Calculated properties

| compound | symmetry | theory | average volume per atom [Å^3/atom] |
|---|---|---|---|
| tetragonal GeSiS4 | No. 82 | DFT-LDA | 21.4 |